First-principles data

transition-state theory on ωB97M-V//r2SCAN+rVV10 predicts that the reaction [C4H10O3P]H* + HfCl4 → [C4H10O3P]HfCl3* + HCl at a full inhibitor layer of butylphosphonic acid (bound by BuPO3H2 + OH* → PC4H10O3* + H2O; 3.4 per nm²), less one molecule per cell, on a-TiO2 with a surface OH coverage of 4.1 per nm² (cell footprint 1.46 nm², gas pressure set to 10 Pa) (remark: not checked against measurements; an unconfirmed saddle; one patch of a glass that a learned potential made; the reference layer relaxed to a lower form; the separated products may be too high; with estimated vibrations) has a log10 of the net rate per site in s⁻¹, ignoring competing reactions (150 °C) of 4.0, a log10 of the net rate per site in s⁻¹, ignoring competing reactions (250 °C) of 4.1 and a log10 of the net rate per site in s⁻¹, ignoring competing reactions (350 °C) of 4.1.
transition-state theory on r2SCAN+rVV10 predicts that the reaction HfCl4 → HfCl3* + Cl* at a full inhibitor layer of C6H6 (bound by C6H6 → C6H5* + ½ H2; 2.7 per nm²) on clean W(110) (cell footprint 1.48 nm², gas pressure set to 10 Pa) (remark: not checked against measurements; from a constrained structure, not a true saddle; the product can fall back, so it assumes a further step that takes 1 s; the top may be a constrained point on the way into the layer; with estimated vibrations) has a log10 of the net rate per site in s⁻¹, ignoring competing reactions (150 °C) of -8.1, a log10 of the net rate per site in s⁻¹, ignoring competing reactions (250 °C) of -9.2 and a log10 of the net rate per site in s⁻¹, ignoring competing reactions (350 °C) of -9.9.
transition-state theory on r2SCAN+rVV10 gives the reaction [C2F3O2]* + Ru(EtCp)2 → EtCp* + [C2F3O2]Ru(EtCp) (Ru(EtCp)2 = bis(ethylcyclopentadienyl)ruthenium) at a full inhibitor layer of CF3COOH (bound by CF3COOH + OH* → C2O2F3* + H2O; 3.4 per nm²) on a-SiO2 with a surface OH coverage of 4.1 per nm² (cell footprint 1.45 nm², gas pressure set to 10 Pa) (remark: not checked against measurements; crowded by its periodic images; from a constrained structure, not a true saddle; one patch of a glass that a learned potential made; the slab has a lower form; with estimated vibrations) a log10 of the net rate per site in s⁻¹, ignoring competing reactions (150 °C) of -35.4, a log10 of the net rate per site in s⁻¹, ignoring competing reactions (250 °C) of -29.3 and a log10 of the net rate per site in s⁻¹, ignoring competing reactions (350 °C) of -25.1.
transition-state theory on r2SCAN+rVV10 gives the reaction [C2H3O2]* + Hf(MeCp)2Me(OMe) → Me* + [C2H3O2]Hf(MeCp)2(OMe) (Hf(MeCp)2Me(OMe) = methoxo(methyl)bis(methylcyclopentadienyl)hafnium) at a full inhibitor layer of acetic acid (bound by AcOH + NH2* → C2H3O2* + NH3; 4.3 per nm²), less one molecule per cell, on a-Si3N4 surface bearing 4.3 NH2 groups and 4.3 NH groups per nm² (cell footprint 1.16 nm², gas pressure set to 10 Pa) (remark: not checked against measurements; an unconfirmed saddle; its edge-sharing tetrahedra may be unusually reactive; one patch of a glass that a learned potential made; the slab has a lower form; with estimated vibrations) a log10 of the net rate per site in s⁻¹, ignoring competing reactions (150 °C) of -20.1, a log10 of the net rate per site in s⁻¹, ignoring competing reactions (250 °C) of -17.2 and a log10 of the net rate per site in s⁻¹, ignoring competing reactions (350 °C) of -15.3.
transition-state theory on optB88-vdW//r2SCAN+rVV10 predicts that the reaction O-H* + Mo(PhEt)2 → O-Mo(PhEt)(PhEt·H)* (Mo(PhEt)2 = bis(ethylbenzene)molybdenum) at a full inhibitor layer of acetic acid (bound by AcOH + OH* → C2H3O2* + H2O; 5.4 per nm²) on amorphous Al2O3 with 7.2 OH per nm² (1.11 nm² cell, gas at 10 Pa) (remark: not checked against measurements; a spectator ligand has slipped on or left its metal; an unconfirmed saddle; one patch of a glass that a learned potential made; the product can fall back, so it assumes a further step that takes 1 s; the reference layer relaxed to a lower form; the slab has a lower form; with estimated vibrations) has a log10 of the net rate per site in s⁻¹, ignoring competing reactions (150 °C) of -45.1, a log10 of the net rate per site in s⁻¹, ignoring competing reactions (250 °C) of -37.3 and a log10 of the net rate per site in s⁻¹, ignoring competing reactions (350 °C) of -33.6.
transition-state theory on optB88-vdW//r2SCAN+rVV10 gives the reaction Ru(EtCp)2 → C14H17Ru* + H* (by C-H scission; Ru(EtCp)2 = bis(ethylcyclopentadienyl)ruthenium) at a full inhibitor layer of acetic acid (bound by AcOH → C2H3O2* + ½ H2; 6.7 per nm²), less one molecule per cell, on clean Cu(111) (cell footprint 1.48 nm², gas pressure set to 10 Pa) (remark: not checked against measurements; an unconfirmed saddle; assumes that the H is carried off; the inhibitors move aside, over an unknown barrier; with estimated vibrations) a log10 of the net rate per site in s⁻¹, ignoring competing reactions (150 °C) of -11.6, a log10 of the net rate per site in s⁻¹, ignoring competing reactions (250 °C) of -9.5 and a log10 of the net rate per site in s⁻¹, ignoring competing reactions (350 °C) of -8.0.
transition-state theory on optB88-vdW//r2SCAN+rVV10 gives the reaction [C3H7O]* + Ru(EtCp)2 → EtCp* + [C3H7O]Ru(EtCp) (Ru(EtCp)2 = bis(ethylcyclopentadienyl)ruthenium) at a full inhibitor layer of isopropanol (bound by iPrOH → C3H7O* + ½ H2; 5.0 per nm²) on bare (100) face of TiN (cell footprint 1.78 nm², gas pressure set to 10 Pa) (remark: not checked against measurements; from a constrained structure, not a true saddle; its electronic state is in doubt; the final products' energy is unknown; with estimated vibrations) a log10 of the net rate per site in s⁻¹, ignoring competing reactions (150 °C) of -97.2, a log10 of the net rate per site in s⁻¹, ignoring competing reactions (250 °C) of -78.8 and a log10 of the net rate per site in s⁻¹, ignoring competing reactions (350 °C) of -66.3.
transition-state theory on r2SCAN+rVV10 predicts that the reaction N-H* + HfCp(OMe)3 → N-Hf(OMe)3* + CpH (HfCp(OMe)3 = (cyclopentadienyl)trimethoxohafnium) on AlN(0001), with NH2 on three in four of the top Al atoms and NH3 on the rest (1.00 nm² cell, gas at 10 Pa) (remark: this method missed its lab check on sticking probabilities; a lower path may exist; the polar slab has an unscreened field; with estimated vibrations) has a log10 of the net rate per site in s⁻¹, ignoring competing reactions (150 °C) of -16.9, a log10 of the net rate per site in s⁻¹, ignoring competing reactions (250 °C) of -14.7, a log10 of the net rate per site in s⁻¹, ignoring competing reactions (350 °C) of -13.2 and a log10 of the net rate per site in s⁻¹, ignoring competing reactions (450 °C) of -12.1.
transition-state theory on HSE06-D3(BJ)//r2SCAN+rVV10 gives the reaction O-H* + MoO2(acac)2 → O-MoO2(acac)* + Hacac (MoO2(acac)2 = bis(acetylacetonato)dioxomolybdenum) on a-Ta2O5 with a surface OH coverage of 4.7 per nm² (cell footprint 1.27 nm², gas pressure set to 10 Pa) (remark: r2SCAN+rVV10 missed its lab check on sticking probabilities; a higher saddle may lie on the way; a lower path may exist; one patch of a glass that a learned potential made; the slab has a lower form) a log10 of the net rate per site in s⁻¹, ignoring competing reactions (150 °C) of 4.2, a log10 of the net rate per site in s⁻¹, ignoring competing reactions (250 °C) of 4.1, a log10 of the net rate per site in s⁻¹, ignoring competing reactions (350 °C) of 4.1 and a log10 of the net rate per site in s⁻¹, ignoring competing reactions (450 °C) of 4.0.
transition-state theory on ωB97M-V//r2SCAN+rVV10 predicts that the reaction [C5H7O2]* + HfCl4 → Cl* + [C5H7O2]HfCl3* at a full inhibitor layer of acetylacetone (enol) (bound by Hacac + OH* → C5H7O2* + H2O; 3.3 per nm²) on a-HfO2 with a surface OH coverage of 6.7 per nm² (cell footprint 1.19 nm², gas pressure set to 10 Pa) (remark: not checked against measurements; from a constrained structure, not a true saddle; in the adsorbed product the ligand only bridges to the surface; one patch of a glass that a learned potential made; the product can fall back, so it assumes a further step that takes 1 s; the top may be a constrained point on the way into the layer; with estimated vibrations) has a log10 of the net rate per site in s⁻¹, ignoring competing reactions (150 °C) of 4.1, a log10 of the net rate per site in s⁻¹, ignoring competing reactions (250 °C) of 3.4 and a log10 of the net rate per site in s⁻¹, ignoring competing reactions (350 °C) of 0.7.
transition-state theory on optB88-vdW//r2SCAN+rVV10 gives the reaction MoO2Cl2 → MoOCl2* + O* at a full inhibitor layer of 1-hexyne (bound by BuCCH → C6H9* + ½ H2; 5.9 per nm²), less one molecule per cell, on clean Mo(110) (cell footprint 1.54 nm², gas pressure set to 10 Pa) (remark: not checked against measurements; from a constrained structure, not a true saddle; other bonds change too; the top may be a constrained point on the way into the layer; with estimated vibrations) a log10 of the net rate per site in s⁻¹, ignoring competing reactions (250 °C) of 2.9, a log10 of the net rate per site in s⁻¹, ignoring competing reactions (400 °C) of 2.1 and a log10 of the net rate per site in s⁻¹, ignoring competing reactions (550 °C) of 1.7.
transition-state theory on r2SCAN+rVV10 gives the reaction [C4H10O3P]* + HfI4 → I* + [C4H10O3P]HfI3* at a full inhibitor layer of butylphosphonic acid (bound by BuPO3H2 → PC4H10O3* + ½ H2; 5.7 per nm²), less one molecule per cell, on bare Ru(0001) (1.57 nm² cell, gas at 10 Pa) (remark: not checked against measurements; a chelated product may be lower; from a constrained structure, not a true saddle; includes a rearrangement of the surface; the reference layer relaxed to a lower form; the top may be a constrained point on the way into the layer; with estimated vibrations) a log10 of the net rate per site in s⁻¹, ignoring competing reactions (150 °C) of -12.9, a log10 of the net rate per site in s⁻¹, ignoring competing reactions (250 °C) of -10.6 and a log10 of the net rate per site in s⁻¹, ignoring competing reactions (350 °C) of -9.0.